orthorhombic YNiHf2N4 in #63 by DFT-r2SCAN -> mean Bader basin volume (Y) 12.8 Å³, mean Bader basin volume (Ni) 9.8 Å³, mean Bader basin volume (Hf) 10.5 Å³, mean Bader basin volume (N) 12.8 Å³
monoclinic Rb3YPu2S6 in #12 by r²SCAN+rVV10 -> mean Bader basin volume (Rb) 27.6 Å³, mean Bader basin volume (Y) 14.8 Å³, mean Bader basin volume (Pu) 20.8 Å³, mean Bader basin volume (S) 32.7 Å³
rhombohedral PdSe2 in #166 by r²SCAN+rVV10 -> mean Bader basin volume (Pd) 15.3 Å³, mean Bader basin volume (Se) 25.3 Å³
tetragonal SrGa2Al2 in #139 by DFT-r2SCAN -> mean Bader basin volume (Sr) 19.7 Å³, mean Bader basin volume (Ga) 26.8 Å³, mean Bader basin volume (Al) 17.7 Å³